DFT results

| compound | symmetry | system | functional | remark | electron affinity [eV] |
|---|---|---|---|---|---|
| Ga2AlP2Sb | Cm, monoclinic | (0 1 0) face, 6.0 Å film | LDA | - | 5.0 |
| CuB2C8N8 | - | free-standing 2D crystal | HSE12 | - | 5.4 |
| Sc2Se3 | Fddd, orthorhombic | (0 0 1) face, 5.7 Å film | GGA-PBEsol | - | 4.0 |
| GaAl4As4Sb | I-4m2, tetragonal | (1 0 0) face, 8.2 Å film | SCAN+rVV10 | - | 4.2 |
| SiGe | C2, monoclinic | (1 0 0) face, 3.5 Å film, hydrogen-capped | TPSS | - | 2.5 |
| Pb6S2SeTe3 | C2/m | (010) surface, 19.7 Å film | HISS | - | 3.9 |
| SnSi3 | Pmmn, orthorhombic | (1 0 0) face, 10.1 Å film, hydrogen-capped | HISS+SOC | - | 3.3 |
| Cs2SnCl6 | P-3m1, trigonal | (10-10) face, 18.7 Å film | r2SCAN+SOC | - | 3.3 |
| GeRhTe3 | R-3, rhombohedral | free-standing 2D crystal, 2 layers | rMS-RPBEl | - | 4.2 |
| TiRhP | P-62m, hexagonal | (10-10) face, 5.4 Å film | r²SCAN | doubtful: the cell's symmetry or starting geometry may have kept it from a lower structure | 3.8 |
| ZrP2O6F2 | - | chlorine substituting for fluorine (Cl_{F}) in a sheet, 1 in 6 | r2SCAN+SOC | doubtful | 3.2 |
| CsSrBiBr6 | P312, trigonal | (11-20) face, 3.8 Å film | HSE | - | 3.6 |
| IrSF | P3m1, trigonal | free-standing 2D crystal, 4 layers | EV93 | doubtful | 3.4 |
| BaCaSi | Pnma, orthorhombic | (1 0 0) face, 4.2 Å film | HSE | - | 1.8 |
| CaTiSb2 | R3m | (11-20) surface, 8.1 Å film | MGGAC | - | 3.9 |
| wolframite-type MgWO4 | - | (0 0 1) face, 9.9 Å film | WC | - | 4.0 |
| Zn5SSe2Te2 | I-4m2 | (100) surface, 4.1 Å film | HSE | - | 3.0 |
| HfGeO4 | P21212, orthorhombic | (0 1 0) face, 10.0 Å film | r²SCAN | - | 3.2 |
| LiH2N | - | neutral hydrogen vacancy defect (Vac_{H}) in a sheet, 48-atom cell | GGA-PBEsol | - | 3.9 |
| NdY3S6 | P21/m, monoclinic | (0 1 0) face, 5.9 Å film | GGA-PBEsol | - | 4.5 |
| LiTl2TiCl6 | P-3m1 | (10-10) surface, 17.8 Å film | HSE | - | 3.2 |
| Y2S3 | Pnma, orthorhombic | (0 1 0) face, 3.8 Å film | LDA | - | 4.1 |
| ZnTiO3 | Cmc21, orthorhombic | (1 1 0) face, 11.8 Å film | GGA-PBEsol | - | 4.4 |
| MgZn5O6 | C2/m, monoclinic | (1 0 0) face, 19.1 Å film | HSE | - | 3.1 |